First-principles data

Compound	System	Method	Remark	Base-10 logarithm of the uptake rate on Ru(0001) relative to SiOCH at 150 °C
bare Ru(0001) versus methylated amorphous SiO2 (a model of SiOCH), with 2.8 Si-CH3 and 1.4 OH per nm²	initial uptake of tricarbonyl(trimethylenemethane)ruthenium after the inhibitor butanal (100 Pa; a layer with a one-molecule gap in each cell wherever it stays), precursor at 10 Pa	transition-state theory on rev-vdW-DF2//r²SCAN+rVV10 (no better than guessing on published processes)	this method missed its lab check on sticking probabilities; first steps on ideal surfaces, not a film's selectivity; one patch of a glass that a learned potential made; the slab may have a lower form; this approach missed its lab check on selectivity; uptake on Ru(0001) is rough; uptake on SiOCH may be too low	7.0